Computed values

Task: estimate the vdW-DF2 result for Rb2CsNbO4 (space group Aem2, No. 39) (remark: doubtful: it includes the strain energy of another functional's geometry).
Answer: total energy with respect to the I-42m-ordered phase 19.85 meV/atom